Calculations on TaAu$_{2}$Cu in P4mm, No. 99 with MS-PBEl yield a near-Fermi-level density of states (DOS, window half-width ≈ 0.2 eV) of 0.614 states/eV per atom and a mean magnitude of the group velocity on the Fermi surface of 4.788 10⁵ m/s.
Calculations on a (110) slab of ZrW$_{2}$MoN$_{2}$ in P4mm, No. 99 (8.5 Å thick layer) with HSE12+SOC yield a near-Fermi-level density of states (DOS, window half-width ≈ 0.2 eV) of 0.388 states/eV per atom.
Calculations on MgPdAuZn in F-43m with LDA yield a near-Fermi-level density of states (DOS, window half-width ≈ 0.2 eV) of 0.315 states/eV per atom and a mean magnitude of the group velocity on the Fermi surface of 11.06 10⁵ m/s.
Calculations on a (001) slab of MgRh$_{4}$Se$_{8}$ in F$\bar{4}$3m, No. 216 (5.2 Å thick layer) with r²SCAN+SOC yield a near-Fermi-level density of states (DOS, window half-width ≈ 0.2 eV) of 0.737 states/eV per atom.
With r²SCAN+SOC, we obtain for the (010) surface of Sc4ZrN5 in Immm (8.9 Å film) a near-Fermi-level density of states (DOS, window half-width ≈ 0.2 eV) of 0.149 states/eV per atom.
With PBEsol+SOC, we obtain for a (100) slab of Pu (plutonium) in Fddd, No. 70 (9.6 Å thick layer) a near-Fermi-level density of states (DOS, window half-width ≈ 0.2 eV) of 2.703 states/eV per atom.
Calculations on a (101) slab of Nb$_{4}$CoAs in P4/mcc, No. 124 (7.8 Å thick layer) with HSE06 yield a near-Fermi-level density of states (DOS, window half-width ≈ 0.2 eV) of 0.544 states/eV per atom.
With TASK, we obtain for Zr$_{2}$Ta$_{3}$C$_{5}$ in I4/mmm, No. 139 a near-Fermi-level density of states (DOS, window half-width ≈ 0.2 eV) of 0.264 states/eV per atom.
With HSE06, we obtain for RuCuGa2 in P4/mmm a near-Fermi-level density of states (DOS, window half-width ≈ 0.2 eV) of 0.212 states/eV per atom and a mean magnitude of the group velocity on the Fermi surface of 8.734 10⁵ m/s.
With PBEsol, we obtain for Ti2Se3 in R-3c a near-Fermi-level density of states (DOS, window half-width ≈ 0.2 eV) of 0.807 states/eV per atom, a VRH shear modulus G of 50.07 GPa, a VRH-averaged elastic modulus E of 126.5 GPa, a c$_{11}$ of 136.1 GPa, a c$_{12}$ of 49.25 GPa and a c$_{13}$ of 70.37 GPa.
Calculations on a (100) slab of Co$_{2}$Ni$_{8}$Zn in C2/m, No. 12 (18.2 Å thick layer) with r2SCAN yield a near-Fermi-level density of states (DOS, window half-width ≈ 0.2 eV) of 0.884 states/eV per atom, a spin polarization P close to the Fermi level of -63.66 % and a largest atomic spin magnetic moment of 2.184 μ_B.
Calculations on a (110) slab of CaLaCuGa in F$\bar{4}$3m, No. 216 (5.1 Å thick layer) with LDA yield a near-Fermi-level density of states (DOS, window half-width ≈ 0.2 eV) of 0.796 states/eV per atom.
With r2SCAN, we obtain for a (001) slab of TiIrGe in Pnma, No. 62 (14.7 Å thick layer) a near-Fermi-level density of states (DOS, window half-width ≈ 0.2 eV) of 0.651 states/eV per atom.
With HSE06, we obtain for the (11-20) surface of La2RhPtP2 in P-6m2 (8.3 Å film) a near-Fermi-level density of states (DOS, window half-width ≈ 0.2 eV) of 0.305 states/eV per atom.
Calculations on a (110) slab of LaRhP in I4$_{1}$md, No. 109 (4.3 Å thick layer) with r2SCAN yield a near-Fermi-level density of states (DOS, window half-width ≈ 0.2 eV) of 0.614 states/eV per atom.
With HSE06, we obtain for a (100) slab of LaIrSbO in P4/nmm, No. 129 (8.4 Å thick layer) a near-Fermi-level density of states (DOS, window half-width ≈ 0.2 eV) of 0.175 states/eV per atom.